{"compound": "CoCl₂* + Al* → AlCl* + CoCl* on the Al/Co-terminated CoAl(110) surface", "method": "r2SCAN+rVV10//rev-vdW-DF2", "remark": "this method puts whole depositions too far uphill; the energy of spin polarization is rev-vdW-DF2's; the program warned about an electronic state; the slab's lower magnetic state isn't used", "ΔE_r (each adsorbed species calculated separately) [eV]": -0.93}
{"compound": "In + W system (two neutral atoms in free space)", "system": "lowest state found, E(AB) − E(A) − E(B)", "method": "scalar-relativistic PBE0", "remark": "not checked against measurements; lacks spin-orbit coupling, which matters here", "interaction energy at a separation of 1.8 Å [eV]": 9.731, "interaction energy at a separation of 2 Å [eV]": 3.549, "interaction energy at a separation of 2.2 Å [eV]": 0.675, "interaction energy at a separation of 2.4 Å [eV]": -0.891, "interaction energy at a separation of 2.6 Å [eV]": -1.534}
{"compound": "Zr2CuSi4", "space_group": "Cmcm", "system": "r2SCAN structure, axes c < a < b", "method": "r2SCAN + Boltzmann transport with a constant mean free path", "remark": "this method missed its lab check; so anisotropic that a polycrystal's value can lie far from the mean", "effective carrier density derived from the magnitude of the averaged Hall coefficient at 295 K [×10²² cm⁻³]": 0.852, "Hall mobility per nanometre of carrier mean free path (T = 295 K) [cm² V⁻¹ s⁻¹]": 3.10}
{"compound": "P42/nmc tetragonal ZrO₂, Mg on 6.25% of cation sites, compensating O vacancies on 3.12% of O sites", "system": "on a (001) polar-phase template at -2% epitaxial strain, in its own energetically favored orientation, one Zr₃₀Mg₂O₆₂ quasirandom configuration", "method": "r2SCAN meta-GGA", "remark": "the same calculation in r2SCAN+rVV10 missed its lab check", "mean static relative permittivity at constant strain": 42.7, "out-of-plane static permittivity at constant strain, with the four-fold axis perpendicular to the film": 20.4, "ε_min^S (static, smallest principal value)": 20.4, "intermediate principal value of the clamped static dielectric tensor": 44.8, "highest principal static k value at fixed strain": 62.9}
{"compound": "C + Rb system (two neutral atoms in free space)", "system": "lowest-energy state found, classical scattering from the repulsive branch, as a function of c.m. collision energy", "method": "scalar-relativistic r2SCAN", "remark": "not checked against measurements", "cross section for momentum transfer at an energy of 100 eV [Å²]": 2.59, "cross section for momentum transfer at an energy of 300 eV [Å²]": 1.45, "cross section for momentum transfer at an energy of 1000 eV [Å²]": 0.645, "cross section for momentum transfer at an energy of 3000 eV [Å²]": 0.274}
{"compound": "SiI3OC(CH3)(CHC(CH3)(O)) adsorbed on Si-terminated MnP-type RhSi(011) (axes b < a < c)", "method": "detailed balance with unit sticking on rev-vdW-DF2", "remark": "this method missed its lab check on binding energies; a lower, chelated state may have been missed", "log10 of the thermal desorption rate constant k_des in s⁻¹ at 200 °C": -6.4, "log10 of the thermal desorption rate constant k_des in s⁻¹ at 300 °C": -1.9, "log10 of the thermal desorption rate constant k_des in s⁻¹ at 400 °C": 1.3}
{"compound": "the gas-phase protolysis MoO2I2 + N2H4 → MoO2(NH2NH)I + HI", "method": "ωB97M-V//ωB97X-D3(BJ)", "remark": "this method missed its lab check on transition metals' reaction enthalpies", "ΔH_rxn at 298 K [kJ mol⁻¹]": 7.7, "free enthalpy of reaction Δ_rG at 100 °C and 1 bar [kJ mol⁻¹]": 12.4, "free enthalpy of reaction Δ_rG at 200 °C and 1 bar [kJ mol⁻¹]": 13.5, "free enthalpy of reaction Δ_rG at 300 °C and 1 bar [kJ mol⁻¹]": 14.4, "free enthalpy of reaction Δ_rG at 400 °C and 1 bar [kJ mol⁻¹]": 15.1}
{"compound": "monoclinic (P21/c) ZrO2 with Y on 6.25% of the cation sites and compensating vacancies on 1.56% of the O sites, with the dopants filling adjacent cation planes in turn, normal to the polar phase's c axis", "system": "stress-free, Zr30Y2O63 cell", "method": "r2SCAN meta-GGA", "mean static relative permittivity at constant strain": 19.7, "mean electronic dielectric constant": 4.76, "ε_min^S (static, smallest principal value)": 16.7, "intermediate principal value of the clamped static dielectric tensor": 20.4, "highest principal static k value at fixed strain": 22.1}
{"compound": "the second intermediate in the aqueous cleavage of the Si-N bond of Si(NH2)2F-NHSiH3 (a cluster model of silicon nitride) by F⁻", "system": "2 further explicit waters, etchant at 1 mol/L, associative path; at this point: adduct", "method": "B3LYP-D4/C-PCM", "Si(central)–N(leaving) bond length [Å]": 1.740, "interatomic distance between Si and O in the new bond [Å]": 1.669, "angle between the newly bound group and the leaving group at the reaction center [deg]": 119}
{"compound": "CH₂CH(ads) → CH₂C(ads) + H(ads) on NiSi(010) (Ni/Si termination, b < a < c)", "method": "rev-vdW-DF2", "remark": "not checked against measurements", "ΔE_r (each adsorbed species calculated separately) [eV]": -0.07}
{"compound": "H-passivated 4H-SiC(0001) surface with bilayer steps", "system": "reaction CH3(g) + H* → CH4(g) (abstraction by a radical) at a surface C atom at a step's edge, slab model with a 2.62 nm² lateral cell", "method": "HSE06-D3(BJ)//r2SCAN+rVV10", "remark": "r2SCAN+rVV10 missed its lab check on barriers", "activation energy from the adsorbed state [eV]": 0.45, "TS energy vs. separated reactants [eV]": 0.26, "ΔE‡_rev (adsorbed products) [eV]": 0.70, "overall kinetic barrier for reaction and desorption (largest cumulative climb between any state and a later one) [eV]": 0.45}
{"compound": "bixbyite In₂O₃", "space_group": "Ia3̄, no. 206", "system": "migration of the Cl interstitial, path: the lowest for long-range travel, charge -1", "method": "DFT (PBEsol)", "remark": "not checked against measurements", "lowest principal value of the elastic dipole difference, saddle point minus orientation-averaged ground state (positive = expansive) [eV]": -5.5, "intermediate principal component of the activation elastic dipole, saddle point minus orientation-averaged ground state (positive if it expands the crystal) [eV]": -3.9, "highest principal value of the activation elastic dipole tensor (saddle point minus orientation-averaged ground state, positive for expansion) [eV]": 2.4}
{"compound": "gaseous TeF3", "system": "name: tellurium trifluoride", "method": "binary-encounter-Bethe (BEB) theory on Hartree-Fock orbitals with an ωB97M-V threshold", "remark": "not checked against measurements", "total electron ionization cross section at 100 eV [Å²]": 6.37, "total electron ionization cross section at 200 eV [Å²]": 5.70, "total electron ionization cross section at 500 eV [Å²]": 3.70, "total electron ionization cross section at 1000 eV [Å²]": 2.34}
{"compound": "amorphous In-Ga-Zn oxide (In:Ga:Zn = 5:1:3)", "system": "O atom (bonded to 2 In and 1 Ga at 1.83 to 2.12 Å), defect-free, quenched sample 2", "method": "HSE06 on r2SCAN geometries", "remark": "such values missed their lab check; a learned potential made the glass", "¹⁷O C_Q [MHz]": 5.09}
{"compound": "In-Ga-Zn oxide (amorphous, 5:1:6 metal atomic ratio)", "system": "O atom (bonded to 4 In; 2.72 Å from the defect) at interstitial H (charge -1; as a hydroxyl; nearest metals Zn at 2.4 Å, In at 2.6 Å, In at 2.8 Å, In at 2.9 Å and In at 3.1 Å)", "method": "r2SCAN meta-GGA", "remark": "not checked against measurements; a learned potential made the glass; metals trap two of the electrons, and in HSE06 such forms are almost never as stable as charge +1; includes a lasting rearrangement of the glass; without the cell's charged background, about 0.2 eV higher per unit of positive charge; with the core hole its sign may differ", "initial-state O 1s binding energy relative to the average for oxygen in the defect-free film [eV]": -0.12, "O 1s binding energy shift in the initial-state approximation, relative to the same atom without the defect [eV]": -0.12}
{"compound": "single Rh atom on freestanding 1H-MoS₂ monolayer with two adjacent S column vacancies (four S atoms missing)", "method": "rev-vdW-DF2 on r2SCAN+rVV10 geometries", "remark": "the same calculation in r2SCAN+rVV10 missed its lab check", "adsorption energy at the most stable site, relative to the isolated atom (positive = bound) [eV]": 5.17, "energy at the top of the pass-through barrier, relative to the atom far from the sheet [eV]": -3.70, "most favourable site energy, adatom on the perfect sheet taken as zero [eV]": -1.88, "energy of the penetration transition state referenced to the adatom on the pristine sheet [eV]": -0.41}
{"compound": "single Co adatom on Co(0001) with a 3:1 Co:Ag mixed surface layer", "method": "transition-state theory on r2SCAN+rVV10 with RPBE's prefactor", "remark": "not checked against measurements; the added element's arrangement is assumed; the prefactor is assumed, and may be tenfold off", "rate constant k_ex(25 °C) per path for exchange with a surface atom [s⁻¹]": 2.6e-10, "rate constant k_ex(100 °C) per path for exchange with a surface atom [s⁻¹]": 7.9e-06, "rate constant k_ex(250 °C) per path for exchange with a surface atom [s⁻¹]": 1.0, "rate constant k_ex(400 °C) per path for exchange with a surface atom [s⁻¹]": 700}
{"compound": "Cu₂O(100) slab with 5.6 bridge-bonded OH per nm² (native Cu oxide model)", "system": "reaction [C5H7O2]* + HfCl4 → Cl* + [C5H7O2]HfCl3* at a full inhibitor layer of acetylacetone (enol) (bound by Hacac + OH* → C5H7O2* + H2O; 2.8 per nm²), A = 1.43 nm², P = 10 Pa", "method": "transition-state theory on rev-vdW-DF2//r2SCAN+rVV10", "remark": "not checked against measurements; a product has no bond to the surface, and might desorb; from a constrained structure, not a true saddle; other bonds change too; the product can fall back, so it assumes a further step that takes 1 s; with estimated vibrations", "log10 of the net rate per site in s⁻¹ at 150 °C, ignoring competing reactions": -3.2, "log10 of the net rate per site in s⁻¹ at 250 °C, ignoring competing reactions": -3.6, "log10 of the net rate per site in s⁻¹ at 350 °C, ignoring competing reactions": -4.9}
{"compound": "model SiOCH: methylated a-SiO₂, 2.8 Si-CH₃ nm⁻², 1.4 OH nm⁻²", "system": "(1-ethyl-1,4-cyclohexadiene)(ethylbenzene)ruthenium adsorbed, 1.45 nm² of surface per supercell", "method": "optB88-vdW//r2SCAN+rVV10", "remark": "not checked against measurements; one patch of a glass that a learned potential made; the slab may have a lower form", "molecular ΔE_ads (negative for binding) [eV]": -1.13}
{"compound": "ZrSi2", "space_group": "Cmcm", "system": "Si on Zr's site", "method": "RPBE + defect scattering theory", "remark": "not checked against measurements", "isotropic average of the dilute-limit defect resistivity per at.% [μΩ cm per at.%]": 18.7}
{"compound": "hexagonal GaN", "space_group": "P6₃mc, no. 186", "system": "1/3[1̄21̄0](101̄0) slip, cut between planes with d = 1.84 Å, electron carrier density 10×10²⁰ cm⁻³", "method": "LDA on r2SCAN geometries", "remark": "not checked against measurements", "unstable stacking fault energy γ_usf with relaxation only normal to the slip plane [mJ/m²]": 2426}
{"compound": "hexagonal 2H-WSe₂ (P63/mmc) with W sites 3.12% occupied by V (5.0×10²⁰ dopants/cm³)", "system": "bulk layered host at its undoped r2SCAN+rVV10 lattice constants, regularly spaced neutral dopants, without spin-orbit effects", "method": "TASK on r2SCAN+rVV10 geometries", "remark": "the same calculation in HSE06 missed its lab check", "computed band gap change of the undoped host at the same hole concentration in a jellium background [eV]": 0.003}
{"compound": "water attack facilitated by HF(aq) on the SiN_x model cluster Si(NHSiH₃)₂(OH)-NHSiH₃ with rupture of the Si–N bond", "system": "plus 3 explicit H2O, etchant conc. 1 M, proceeding associatively", "method": "ωB97M-V/SMD//B3LYP-D4", "remark": "this method missed its lab check; ωB97M-V's Si-N barriers are far below those from measured etch rates", "maximum Gibbs energy rise from the reactants or any minimum to a later transition state at 25 °C [kJ mol⁻¹]": 61.4, "log10 of the pseudo-first-order Eyring rate constant per bond in s⁻¹ at 25 °C and 1 mol/L etchant": 2.0, "log10 of the bimolecular Eyring rate constant per bond (L mol⁻¹ s⁻¹, 25 °C, dilute limit)": 2.0}
{"compound": "amorphous Al₂O₃ with 7.2 OH groups/nm²", "system": "surface O atom (bonded to H, and to C of the adsorbate; donating an H bond to O; 1.1 Å below the adsorbate-free surface's top heavy atom) beside reacted C2H2 (turned into C2H3O (with OH from the slab, on Al)), θ = 0.90 nm⁻²", "method": "HSE06 ΔSCF on r2SCAN+rVV10 geometries", "remark": "one small patch, and a learned potential made the glass; the surface is metastable, as it has a lower form; other products may be lower", "BE(O 1s) relative to E_vac of the surface prior to adsorption (single-line experimental calibration) [eV]": 537.86, "O 1s CLS relative to the substrate component [eV]": 1.87}
{"compound": "a parallel bilayer of MoS2 sliding from AbA BcB to AbA CaC stacking", "system": "at -2% biaxial strain, sites lettered from the bottom, anions in capitals", "method": "r2SCAN+rVV10", "remark": "this method missed its lab check", "shear domain-wall width w from the Frenkel-Kontorova (FK) model [nm]": 4.48}
{"compound": "gas-phase dissociative ionization e⁻ + Mo(NtBu)(OH) → Mo(OH) + NtBu⁺ (rearranged) + 2 e⁻", "method": "PBE0-D3(BJ)//ωB97X-D3(BJ)", "remark": "not checked against measurements", "thermodynamic threshold (T = 0 K) [eV]": 10.63}
{"compound": "cubic BAs", "space_group": "F-43m", "system": "Al on B's site, neutral, 1e20 defects/cm³", "method": "PBEsol (partly with r2SCAN force constants) + T-matrix and Boltzmann transport", "remark": "the same calculation in r2SCAN missed its lab check", "κ_lat(200 K) [W m⁻¹ K⁻¹]": 255, "κ_lat(400 K) [W m⁻¹ K⁻¹]": 154, "κ_lat(600 K) [W m⁻¹ K⁻¹]": 117}
{"compound": "gas-phase dissociative electron attachment e⁻ + aniline → C6H6N⁻ (SMILES [NH]c1ccccc1) + H", "method": "ωB97M-V//ωB97X-D3(BJ)", "remark": "not checked against measurements", "thermodynamic threshold (T = 0 K) [eV]": 2.33}
{"compound": "free-standing (101) slab of polar orthorhombic (Pca21) HfO₂ with 8 cation layers", "system": "c as the polar axis, uptake of 4 H₂O per surface plus transfer of 1 H⁺ from the positive to the negative surface, cell area 36 Å²", "method": "LDA on r2SCAN+rVV10 geometries", "remark": "not checked against measurements; some molecules are loosely bound and turn easily; sensitive to the arrangement of H", "E_vac(P+ face) − E_vac(P− face) [eV]": 1.42}
{"compound": "gas-phase dissociation SbEtCl2 → SbEtCl + Cl", "method": "PBE0-D3(BJ)//ωB97X-D3(BJ)", "remark": "not checked against measurements", "BDE(0 K) [eV]": 3.47}
{"compound": "Ca-alloyed RP Sr₄Ti₃O₁₀ (4 Sr → Ca per 2 f.u.)", "system": "lowest arrangement found, stress-free, space group Aea2, the ideal Ruddlesden-Popper cell's axes a ≤ b", "method": "DFT (PBEsol)", "remark": "not checked against measurements; the Ruddlesden-Popper cell can't hold tilts that may lower it", "unit-cell dimension a [Å]": 3.884, "b [Å]": 3.884, "c lattice parameter [Å]": 27.016, "V/f.u. [Å^3]": 203.75, "mean bridging-anion bond angle between neighbouring octahedra [deg]": 167.1, "largest deviation of α, β or γ from 90° [deg]": 0.3}
{"compound": "silyl-transfer reaction TaI₅ + Si₂H₆ → Ta(SiH₃)I₄ + SiH₃I in the gas phase", "method": "r2SCAN-D4//ωB97X-D3(BJ)", "remark": "not checked against measurements", "ΔH_rxn at 298 K [kJ mol⁻¹]": 29.2}